Calculated properties

With rev-vdW-DF2, we obtain for Ti diffusion along the coincidence interface of Cu(111) with two sheets of graphene (12:13 coincidence cell, 16.1° rotation, graphene strained -1.5% and -1.5%) (remark: the same calculation in r2SCAN missed its lab check; an idealized interface) an E_m(Ti_Cu–V_Cu) along [1̄01] of 0.54 eV, an E_m(Ti_Cu–V_Cu) along [12̄1] of 0.54 eV, a Ti interstitial/interstitialcy migration energy, [1̄01] direction of 0.56 eV and a Ti interstitial/interstitialcy migration energy, [12̄1] direction of 0.56 eV.